Formula  System  Method  Remark  Result
aminated monoclinic HfO2(001), with 3.8 bridging NH2 and 3.8 bridging OH per nm²  O atom (bonded to H and C; donating an H bond to O) of intact adsorbed acetic acid, coverage 0.95 per nm²  PBEsol ΔSCF on r2SCAN+rVV10 geometries  its lab check passed, but had no case like this; the surface is metastable, as it has a lower form; at best metastable, as a reacted form is lower; a bond of the surface opens  O 1s binding energy (referenced to the vacuum level of the adsorbate-free surface, calibrated to one measured line) 537.27 eV; O 1s binding energy shift relative to the substrate peak 2.46 eV
amorphous SiO2 with 4.1 OH groups/nm²  surface O atom (bonded to Si, and to Si of the adsorbate; 0.4 Å below the adsorbate-free surface's top heavy atom) beside the adsorbed product of the step O-Si(nPr)(OMe)2* + H2O → O-Si(nPr)(OH)(OMe)* + MeOH (earlier: Si(nPr)(OMe)3 binds at O-H and loses OMe as MeOH), adsorbed at an areal density of 0.69/nm²  r2SCAN ΔSCF on r2SCAN+rVV10 geometries  its lab check passed, but had no case like this; one small patch, and a learned potential made the glass; the surface is metastable, as it has a lower form; the product may have lower forms  O 1s binding energy (referenced to the vacuum level of the adsorbate-free surface, calibrated to one measured line) 537.76 eV; O 1s binding energy shift relative to the substrate peak -0.45 eV; O 1s core-level shift excluding final-state screening, relative to the same line of the substrate -0.48 eV; relaxation contribution to the O 1s chemical shift with respect to the substrate peak 0.03 eV
α-Al2O3 (0001) (hydroxylated, bridging OH: 15.3 nm⁻²)  surface O atom (bonded to H and 2 Al, and to Hf of the adsorbate; donating 2 H bonds to O; 0.1 Å above the adsorbate-free surface's top heavy atom; one of 2 alike) beside the adsorbed product of the step O-H* + Hf(NEtMe)4 → O-Hf(NEtMe)3* + HNEtMe, adsorbed at an areal density of 0.73/nm²  r2SCAN ΔSCF on r2SCAN+rVV10 geometries  its lab check passed, but had no case like this; the product may have lower forms  O 1s binding energy (referenced to the vacuum level of the adsorbate-free surface, calibrated to one measured line) 535.65 eV; O 1s binding energy shift relative to the substrate peak 1.41 eV; O 1s core-level shift excluding final-state screening, relative to the same line of the substrate 1.02 eV; relaxation contribution to the O 1s chemical shift with respect to the substrate peak 0.39 eV